Computed values

formula & space group & system & theory & average distance d_avg from Bi to the 3 nearest atoms [Å] & average distance d_avg from Sb to the 3 nearest atoms [Å] \\
\hline
BiSb & P2/m & superlattice period 3 + 3 & PBE & 3.070 & 2.992 \\